DFT results

Q: What does r2SCAN meta-GGA give for CaCr<sub>2</sub>As<sub>2</sub> (calcium chromium arsenide) (I4/mmm)?
A: The total magnetic moment per atom is 0.00 μB per atom.

Task: estimate the GGA-PBEsol result for Mg2Ir3Si (P63/mmc).
Answer: total magnetic moment per atom 0.00 μB per atom

Task: estimate the r2SCAN+rVV10 result for tantalum triselenide (P2<sub>1</sub>/m).
Answer: total magnetic moment per atom 0.00 μB per atom

Task: estimate the r2SCAN+rVV10 result for cadmium telluromolybdate (P-42<sub>1</sub>m).
Answer: total magnetic moment per atom 0.00 μB per atom